Simulation summary

- ordered Sn0.5Ge0.5 (space group P63mc, hexagonal): GFN1-xTB (tight binding) frequency of the highest optical mode at Γ in the computed cell 235.8 cm⁻¹
- stishovite (silicon dioxide) (space group P42/mnm, tetragonal): DFT-PBEsol frequency of the highest optical mode at Γ in the computed cell 926.2 cm⁻¹
- ordered In6P3As1.5Sb0.5Bi (space group P1, triclinic): GFN1-xTB (tight binding) frequency of the highest optical mode at Γ in the computed cell 322.8 cm⁻¹, energy of mixing ΔE_mix (reference states: In4P2AsSb and In4P2AsBi, both in space group Cm) -1.482 meV/atom
- Mg6Sb3As (space group Cm): DFT-PBE frequency of the highest optical mode at Γ in the computed cell 295.1 cm⁻¹
- K3NaTeSeO6 (space group P3, trigonal): SevenNet-l3i5 (machine-learned potential) frequency of the highest optical mode at Γ in the computed cell 776.8 cm⁻¹, energy of mixing ΔE_mix (reference states: K3NaTe2O6 and K3NaSe2O6, both in space group P-3) 1.260 meV/atom
- ordered Ba0.25Sr0.25Ca0.5NbO3 (space group I4mm, tetragonal): SevenNet-l3i5 (machine-learned potential) frequency of the highest optical mode at Γ in the computed cell 633.2 cm⁻¹
- ordered Hf0.5Ti0.5O2 (space group I41md, tetragonal): DFT-PBEsol frequency of the highest optical mode at Γ in the computed cell 805.1 cm⁻¹, energy of mixing ΔE_mix (reference states: TiO2 and HfO2, both in space group P42/mnm) 19.08 meV/atom
- La3YAl4O12 (space group Im-3m, cubic): DFT-PBEsol frequency of the highest optical mode at Γ in the computed cell 759.9 cm⁻¹
- HfSi2N4 (space group Cc): DFT-PBE frequency of the highest optical mode at Γ in the computed cell 994.1 cm⁻¹
- ordered InAs0.75Sb0.25 (space group I-42m, tetragonal): DFT-PBEsol frequency of the highest optical mode at Γ in the computed cell 214.0 cm⁻¹
- CuAu-ordered Ga2PAs (space group P-4m2): DFT (r2SCAN) frequency of the highest optical mode at Γ in the computed cell 355.0 cm⁻¹
- LaYScAlO6 (space group I-4, tetragonal): SevenNet-l3i5 (machine-learned potential) frequency of the highest optical mode at Γ in the computed cell 730.8 cm⁻¹